Crystal, Symmetry, System, Functional, Remark, Result
reaction Al(CH3CH(CH2)CH3)2(CH3CH(CH3)O)* → Al(CH3CH(CH2)CH3)2* + CH3CH(CH3)O* on Al-terminated γ-TiAl(110), -, -, RPBE//rev-vdW-DF2, this method puts whole depositions too far uphill, reaction energy at infinite separation of the adsorbed species 0.03 eV
low-density a-InGaZnO4 model with ρ = 5.53 g·cm⁻³, -, "O atom (neighbours Zn at 1.84 Å (which has 4 O), Zn at 1.87 Å (4 O), In at 2.11 Å (5 O)), defect-free quenched configuration #3, spectral broadening 1 eV, measured ZnO peak used as the energy calibration standard", LAK with a full core hole on r²SCAN geometries, such values missed their lab check; a learned potential made the glass, O K-edge XAS peak position (5th of 5 peaks) 546.6 eV
the reaction CN* → C* + N* on Ru(0001) precovered with 5.9 N per nm², -, 1.02 nm² cell, r²SCAN+rVV10//rev-vdW-DF2, not checked against measurements, reaction energy at infinite separation of the adsorbed species 0.57 eV
single Ni atom on freestanding pristine monolayer 1H-NbS2, -, -, rev-vdW-DF2, the same calculation in r2SCAN+rVV10 missed its lab check, "E_ads at the most favorable site, referenced to the isolated atom, positive for binding 4.58 eV; E_TS (through-sheet penetration, free atom = 0) -2.15 eV; E_f at the lowest-energy site (μ_Ni = bulk Ni) 0.30 eV; energy of the penetration transition state referenced to bulk Ni 2.73 eV"
tetragonal P42/nmc HfO2, -, variable-cell relaxation to zero stress, r²SCAN, the same calculation in r2SCAN+rVV10 missed its lab check; functionals disagree widely, "average low-frequency dielectric constant at constant strain 122.1; minimum principal static dielectric constant (clamped, constant strain) 16.7; intermediate principal static dielectric constant (strain-clamped) 169.6; maximum principal value of the clamped static dielectric tensor (constant strain) 180.0"
InAs, "F-43m, cubic", "Ga substituting for In at an intrinsic stacking fault (ISF) on (111), defect charge of 0", r²SCAN (VASP), -, V_rel (far from the fault) -13.4 Å^3
H incorporated interstitially at a (101) twin boundary (TB) in MnP-type NiSi, -, solute coverage of 1.98 nm⁻², r²SCAN, a lower structure may exist, nearest-neighbour H–Ni spacing (minimum) 1.64 Å; nearest-neighbour H–Si spacing (minimum) 2.12 Å; hydrogen solute charge by Bader partitioning -0.24 e; change in grain boundary normal expansion with respect to the clean boundary 0.05 Å
gas-phase ion-pair formation e⁻ + Zn(OH)(dmap) → Zn(OH)⁻ + dmap⁺ (rearranged) + e⁻, -, dmap: 1-dimethylamino-2-propoxo, PBE0-D3(BJ)//ωB97X-D3(BJ), not checked against measurements, minimum energy thermochemically required for the reaction at 0 K 7.47 eV
AlCl3 on hydroxylated α-cristobalite SiO2(101) with 4.9 Q3 silanols per nm², -, "adsorbed as the whole molecule, 0.61 per square nanometre", r²SCAN+rVV10, this method missed its lab check, adsorption energy with respect to 1/2 Al2Cl6(g) -1.00 eV
Si(111) covered by 1 ML H (one per top Si atom), -, "etch step (*Si)SiF3 + HCl(g) → *SiH + SiClF3(g) (HCl breaking the last Si-Si back bond; once the site has reacted with 2 HF), 1.15 nm^2 surface supercell", r²SCAN+rVV10, -, zero-point energy contribution to the adsorption energy prior to reaction 0.03 eV
HfSiO4, "I41/amd, tetragonal", "interstitial B diffusion, path: the lowest for long-range travel along one line, charge -1", r²SCAN, a rival form or path lies close; not checked against measurements, "migration volume (positive if pressure raises the barrier) -7.8 Å^3; strain derivative of the migration barrier for biaxial strain in the (001) plane (tensile positive) 203 meV/%; (∂E_m/∂ε)_min over orientations, uniaxial stress along [100], tension positive -16 meV/%; largest (most positive) strain coefficient of the migration energy among orientations, under uniaxial tension along [100] 209 meV/%"
amorphous In-Ga-Zn oxide (In:Ga:Zn = 4:2:3), -, "In atom (bonded to 5 O; 2.71 Å from the defect) at interstitial H (charge -1; as a hydroxyl; nearest metals In at 2.6 Å, In at 2.7 Å, In at 3.0 Å, Zn at 3.0 Å and In at 3.2 Å)", LAK on r²SCAN geometries, "such values missed their lab check, which had only other elements; a learned potential made the glass; metals trap two of the electrons, and in HSE06 such forms are almost never as stable as charge +1", ¹¹⁵In C_Q 261 MHz
reaction Zn(N(CH3)2)(C2H5)* → Zn(C2H5)* + N(CH3)2* on Mo(110), -, -, harmonic transition-state theory on optB88-vdW//rev-vdW-DF2, "the same calculation in rev-vdW-DF2 missed its lab check on barriers; only an estimate, as no saddle converged", "log10 of the forward rate coefficient in s⁻¹ at 200 °C 10.3; log10 of the forward rate coefficient in s⁻¹ at 300 °C 10.6; log10 of the forward rate coefficient in s⁻¹ at 400 °C 10.8; log10(k_rev/s⁻¹) at 300 °C, per site at unit coverages 7.0; log10 of the reactive sticking coefficient at 300 °C 0.0"
substitutional W on the Ru site in amorphous Ru72B28, -, averaged over sites, r²SCAN, not checked against measurements; a learned potential made the glass, E_sub with μ_W and μ_Ru set to the bulk elements -0.24 eV
α-CaF2, -, interstitial O atom, DD-RSH-CAM, a lower state may be missing; the guest may have taken a host atom's site; this method missed its lab check on levels, ZPL energy for hole capture by the -1 charge state 6.96 eV; relaxation energy for hole capture in charge state -1 3.35 eV; emission maximum assuming radiative hole capture by a center of charge -1 3.61 eV; emission linewidth at room temperature for hole capture by the -1 charge state 1.04 eV
germanium–tungsten neutral-atom pair in isolation, -, "lowest state found, referenced to the free atoms", scalar-relativistic r²SCAN, not checked against measurements, pair interaction energy at an interatomic distance of 0.8 Å 469.3 eV; pair interaction energy at an interatomic distance of 0.9 Å 285.2 eV
"W native oxide, modeled as a-WO3 with 4.1 OH/nm²", -, "reaction hexyne → C6H9* + H* (by C-H scission; hexyne = 3-hexyne), simulation cell cross-section 1.46 nm²", rev-vdW-DF2//r²SCAN+rVV10, r2SCAN+rVV10 missed its lab check on barriers; a lower path may exist; a spin crossing wasn't calculated; its electronic state is in doubt; one patch of a glass that a learned potential made, reaction barrier from the adsorbed state 1.89 eV; apparent barrier (transition state vs. separated reactants) 1.06 eV
fcc Ca, Fm-3m, r2SCAN structure, HSE06 + Boltzmann transport with a constant relaxation time, the same calculation in r2SCAN missed its lab check on Hall coefficients for a constant mean free path, ordinary low-field Hall coefficient R_H at 295 K (negative for electrons) -3.15 ×10⁻¹⁰ m³/C
YPd2Ga, Pnma, "r2SCAN structure, axes c < b < a", r²SCAN + Boltzmann transport with a constant mean free path, not checked against measurements, three-axis-averaged transverse orbital Δρ/ρ(0) at Bℓ = 100 T nm (ℓ the mean free path) 2.9 %; three-axis-averaged transverse orbital Δρ/ρ(0) at Bℓ = 1000 T nm (ℓ the mean free path) 63 %; orbital Δρ_∥/ρ_0 averaged over three axes at Bℓ = 100 T·nm 1.6 %; orbital Δρ_∥/ρ_0 averaged over three axes at Bℓ = 1000 T·nm 27 %
clean (110) facet of W, -, "HfCl4 adsorbed on a full inhibitor layer of butanoic acid (bound by nPrCOOH → C4H7O* + O* + ½ H2; 4.0 per nm²), simulation cell cross-section 1.48 nm²", transition-state theory on optB88-vdW//r²SCAN+rVV10, not checked against measurements; with estimated vibrations, "Arrhenius desorption activation energy of the intact molecule at 250 °C 1.03 eV; log10[k_des,mol (s⁻¹)] at 150 °C 5.5; log10[k_des,mol (s⁻¹)] at 250 °C 7.8; log10[k_des,mol (s⁻¹)] at 350 °C 9.4"
amorphous Al2O3 with 7.2×10¹⁴ OH/cm², -, "bis(ethylcyclopentadienyl)ruthenium adsorbed on a full inhibitor layer of acetylacetone (enol) (bound by Hacac + OH* → C5H7O2* + H2O; 3.6 per nm²), less one molecule per cell,, simulation cell cross-section 1.11 nm²", transition-state theory on ωB97M-V//r²SCAN+rVV10, not checked against measurements; one patch of a glass that a learned potential made; the slab has a lower form; with estimated vibrations, "Arrhenius desorption activation energy of the intact molecule at 250 °C 0.76 eV; log10[k_des,mol (s⁻¹)] at 150 °C 9.2; log10[k_des,mol (s⁻¹)] at 250 °C 11.0; log10[k_des,mol (s⁻¹)] at 350 °C 12.1"
hydrogen transfer from adsorbed Ta(NH3)I5 to the N-terminated ε-TaN(10-11) surface to form adsorbed Ta(NH2)I5, -, -, r²SCAN+rVV10//rev-vdW-DF2, the same calculation in rev-vdW-DF2 missed its lab check; further bonds break past the saddle, barrier height from the adsorbed reactant to the transition state 0.33 eV
amorphous Ga2O3, -, hydroxyl's O at interstitial H (charge +1), LAK with a full core hole on r²SCAN geometries, such values missed their lab check; a learned potential made the glass; some sites include a lasting rearrangement of the glass, "O K-edge absorption centroid shift relative to the same atom without the defect, averaged over 16 sites 0.86 eV; shift of the intensity-weighted mean energy of the oxygen K-edge absorption from the same atom's defect-free value, minimum over 16 sites 0.26 eV; highest value over 16 sites of the oxygen K-edge X-ray absorption centroid shift, referenced to the same atom without the defect 1.32 eV; 1σ dispersion of the change in X-ray absorption centroid position at the oxygen K edge over 16 sites 0.30 eV"
amorphous-state HfF4, -, "ligand transfer F* + BCl3 → Cl* + BFCl2, which hands Cl to a top Hf atom (originally bonded to 6 F), 1.39 nm^2 surface supercell", ωB97M-V//r²SCAN+rVV10, not checked against measurements; one site of one small amorphous model, "pre-reaction adsorption energy, negative for a bound state -0.65 eV; energy of the separated products relative to the separated reactants -0.44 eV; ΔE_rxn (separated reactants → adsorbed products, before desorption) -0.75 eV; product desorption energy 0.32 eV"